DFT results

## ZnEt2 adsorbed on InP(100)-(2×2), ending in P dimers with one H each, coverage 0.72 per nm², intact
r2SCAN+rVV10 results
length of the shortest adsorbate-to-surface Zn-P bond: 2.94 angstrom
largest change in Zn–C bond distance upon adsorption: 0.017 angstrom